Simulation summary

Within r²SCAN, the lanthanum rhodium palladium phosphide LaRhPdP₂ (space group P4/nmm) is found to have an unscreened plasma frequency of 4.23 eV, an rms band velocity at the Fermi level of 5.75 ×10⁵ m/s, an electrical resistivity times electron MFP of 16.2 ×10⁻¹⁶ Ω m², a minimum plasma frequency of 2.75 eV, a largest principal plasma frequency of 4.81 eV and a ρλ product along the best axis of 12.5 ×10⁻¹⁶ Ω m². Ba₂MgAg₄In₃ intermetallic (space group P4̄m2) was studied in r²SCAN, where its unscreened plasma frequency equals 4.03 eV, its rms band velocity at the Fermi level equals 4.86 ×10⁵ m/s, its electrical resistivity times electron MFP equals 15.9 ×10⁻¹⁶ Ω m², its minimum plasma frequency equals 3.73 eV, its largest principal plasma frequency equals 4.17 eV and its ρλ product along the best axis equals 14.1 ×10⁻¹⁶ Ω m². Within r²SCAN, Y₃Zn₂Ga₉ intermetallic (space group Immm) is found to have an unscreened plasma frequency of 4.34 eV, an rms band velocity at the Fermi level of 7.50 ×10⁵ m/s, an electrical resistivity times electron MFP of 21.4 ×10⁻¹⁶ Ω m², a minimum plasma frequency of 4.13 eV, a largest principal plasma frequency of 4.45 eV and a ρλ product along the best axis of 19.4 ×10⁻¹⁶ Ω m². Within r²SCAN, Co4Ni15Ga (space group P4/mmm) is found to have an unscreened plasma frequency of 5.22 eV, an rms band velocity at the Fermi level of 3.48 ×10⁵ m/s, an electrical resistivity times electron MFP of 9.05 ×10⁻¹⁶ Ω m², a minimum plasma frequency of 4.63 eV, a largest principal plasma frequency of 5.50 eV and a ρλ product along the best axis of 7.67 ×10⁻¹⁶ Ω m². Within r²SCAN, Cr3GaN (space group P-4m2) is found to have an unscreened plasma frequency of 2.80 eV, an rms band velocity at the Fermi level of 2.77 ×10⁵ m/s, an electrical resistivity times electron MFP of 18.7 ×10⁻¹⁶ Ω m², a minimum plasma frequency of 1.56 eV, a largest principal plasma frequency of 3.25 eV and a ρλ product along the best axis of 14.7 ×10⁻¹⁶ Ω m². Sc₂Pd₃Ag₄ intermetallic (space group C2/m) was studied in r²SCAN, where its unscreened plasma frequency equals 4.31 eV, its rms band velocity at the Fermi level equals 4.97 ×10⁵ m/s, its electrical resistivity times electron MFP equals 14.1 ×10⁻¹⁶ Ω m², its minimum plasma frequency equals 4.15 eV, its largest principal plasma frequency equals 4.45 eV and its ρλ product along the best axis equals 13.6 ×10⁻¹⁶ Ω m². Within r²SCAN, Y₃Os intermetallic (space group Pnma) is found to have an unscreened plasma frequency of 1.93 eV, an rms band velocity at the Fermi level of 2.35 ×10⁵ m/s, an electrical resistivity times electron MFP of 33.4 ×10⁻¹⁶ Ω m², a minimum plasma frequency of 1.90 eV, a largest principal plasma frequency of 1.95 eV and a ρλ product along the best axis of 31.1 ×10⁻¹⁶ Ω m². CoInSn (space group F-43m) was studied in r²SCAN, where its unscreened plasma frequency equals 3.83 eV, its rms band velocity at the Fermi level equals 3.96 ×10⁵ m/s and its electrical resistivity times electron MFP equals 14.3 ×10⁻¹⁶ Ω m². L12 MnPt3 (space group Pm-3m) was studied in r²SCAN, where its unscreened plasma frequency equals 6.06 eV, its rms band velocity at the Fermi level equals 5.38 ×10⁵ m/s, its electrical resistivity times electron MFP equals 7.94 ×10⁻¹⁶ Ω m² and its spin polarisation of the current equals 23 %. TaCoCuAl intermetallic (space group F4̄3m) was studied in r²SCAN, where its unscreened plasma frequency equals 0.35 eV, its rms band velocity at the Fermi level equals 1.50 ×10⁵ m/s and its electrical resistivity times electron MFP equals 676 ×10⁻¹⁶ Ω m². Within r²SCAN, the rhodium palladium boride RhPd₃B₂ (space group C2/m) is found to have an unscreened plasma frequency of 4.29 eV, an rms band velocity at the Fermi level of 5.54 ×10⁵ m/s, an electrical resistivity times electron MFP of 15.9 ×10⁻¹⁶ Ω m², a minimum plasma frequency of 3.74 eV, a largest principal plasma frequency of 4.83 eV and a ρλ product along the best axis of 13.7 ×10⁻¹⁶ Ω m². Within r²SCAN, Ba₃In₇Ga₄ intermetallic (space group C2/m) is found to have an unscreened plasma frequency of 3.75 eV, an rms band velocity at the Fermi level of 6.13 ×10⁵ m/s, an electrical resistivity times electron MFP of 23.2 ×10⁻¹⁶ Ω m², a minimum plasma frequency of 3.11 eV, a largest principal plasma frequency of 4.17 eV and a ρλ product along the best axis of 20.4 ×10⁻¹⁶ Ω m².